| compound | space group | system | functional | calculated band gap [eV] |
|---|---|---|---|---|
| Ti3SeS5 | R3 | on the lattice of Zr3SeS5 | GW (G₀W₀@r2SCAN) | 1.23 |
| KZrF5 | Immm | - | HSE | 8.32 |
| CNH₆F | R3m, no. 160 | ε_biax = +0.5% in the (0001) plane | TASK | 9.05 |
| CrNNb | P4/nmm, no. 129 | +3% [100]/[001] shear strain | SOGGA | 0.00 |